Formula  Space group  Method  Result
AgAlSn$_2$Sr  I$\bar{4}$m2  r²SCAN  ε$_2$ at 3 eV excluding the intraband (Drude) term 17; ε$_2$ at 5 eV excluding the intraband (Drude) term 4.9
CHf$_2$Sn  R3m  r²SCAN  ε$_2$ at 0.5 eV excluding the intraband (Drude) term 15; ε$_2$ at 0.75 eV excluding the intraband (Drude) term 23; ε$_2$ at 1 eV excluding the intraband (Drude) term 19; ε$_2$ at 1.25 eV excluding the intraband (Drude) term 15; ε$_2$ at 1.5 eV excluding the intraband (Drude) term 16; ε$_2$ at 2 eV excluding the intraband (Drude) term 16
AsBa$_2$Bi$_2$In$_2$  C2/m  r2SCAN+rVV10  ε$_2$ at 0.5 eV excluding the intraband (Drude) term 36; ε$_2$ at 0.75 eV excluding the intraband (Drude) term 18; ε$_2$ at 1 eV excluding the intraband (Drude) term 12; ε$_2$ at 1.25 eV excluding the intraband (Drude) term 11; ε$_2$ at 1.5 eV excluding the intraband (Drude) term 12; ε$_2$ at 2 eV excluding the intraband (Drude) term 9.8
La$_2$RuZn  Amm2  r²SCAN  ε$_2$ at 0.5 eV excluding the intraband (Drude) term 58; ε$_2$ at 0.75 eV excluding the intraband (Drude) term 47; ε$_2$ at 1 eV excluding the intraband (Drude) term 33; ε$_2$ at 1.25 eV excluding the intraband (Drude) term 30; ε$_2$ at 1.5 eV excluding the intraband (Drude) term 30; ε$_2$ at 2 eV excluding the intraband (Drude) term 21
AlIr$_2$Ni$_2$Ti$_2$Zn  P$\bar{4}$m2  r²SCAN  ε$_2$ at 3 eV excluding the intraband (Drude) term 18; ε$_2$ at 5 eV excluding the intraband (Drude) term 8.6
Ag$_6$LaSn$_6$  Immm  r²SCAN  ε$_2$ at 0.5 eV excluding the intraband (Drude) term 104; ε$_2$ at 0.75 eV excluding the intraband (Drude) term 60; ε$_2$ at 1 eV excluding the intraband (Drude) term 40; ε$_2$ at 1.25 eV excluding the intraband (Drude) term 37; ε$_2$ at 1.5 eV excluding the intraband (Drude) term 34; ε$_2$ at 2 eV excluding the intraband (Drude) term 23
CaCu6Zn6  Immm  r²SCAN  ε$_2$ at 0.5 eV excluding the intraband (Drude) term 168; ε$_2$ at 0.75 eV excluding the intraband (Drude) term 89; ε$_2$ at 1 eV excluding the intraband (Drude) term 51; ε$_2$ at 1.25 eV excluding the intraband (Drude) term 33; ε$_2$ at 1.5 eV excluding the intraband (Drude) term 21; ε$_2$ at 2 eV excluding the intraband (Drude) term 10
Fe$_3$Si  P6$_3$/mmc  r²SCAN  ε$_2$ at 0.5 eV excluding the intraband (Drude) term 62; ε$_2$ at 0.75 eV excluding the intraband (Drude) term 42; ε$_2$ at 1 eV excluding the intraband (Drude) term 29; ε$_2$ at 1.25 eV excluding the intraband (Drude) term 24; ε$_2$ at 1.5 eV excluding the intraband (Drude) term 21; ε$_2$ at 2 eV excluding the intraband (Drude) term 24
LiRhAl2  Fm-3m  r²SCAN  ε$_2$ at 3 eV excluding the intraband (Drude) term 7.4; ε$_2$ at 5 eV excluding the intraband (Drude) term 5.8
Ca$_2$Cu$_7$Ga  P$\bar{4}$m2  r²SCAN  ε$_2$ at 0.5 eV excluding the intraband (Drude) term 110; ε$_2$ at 0.75 eV excluding the intraband (Drude) term 60; ε$_2$ at 1 eV excluding the intraband (Drude) term 42; ε$_2$ at 1.25 eV excluding the intraband (Drude) term 22; ε$_2$ at 1.5 eV excluding the intraband (Drude) term 16; ε$_2$ at 2 eV excluding the intraband (Drude) term 8.0
La$_2$Rh$_6$Sb  C2/m  r²SCAN  ε$_2$ at 0.5 eV excluding the intraband (Drude) term 83; ε$_2$ at 0.75 eV excluding the intraband (Drude) term 61; ε$_2$ at 1 eV excluding the intraband (Drude) term 51; ε$_2$ at 1.25 eV excluding the intraband (Drude) term 40; ε$_2$ at 1.5 eV excluding the intraband (Drude) term 30; ε$_2$ at 2 eV excluding the intraband (Drude) term 20
HfZr5P6  C2/m  r²SCAN  ε$_2$ at 0.5 eV excluding the intraband (Drude) term 38; ε$_2$ at 0.75 eV excluding the intraband (Drude) term 17; ε$_2$ at 1 eV excluding the intraband (Drude) term 13; ε$_2$ at 1.25 eV excluding the intraband (Drude) term 10; ε$_2$ at 1.5 eV excluding the intraband (Drude) term 7.5; ε$_2$ at 2 eV excluding the intraband (Drude) term 6.8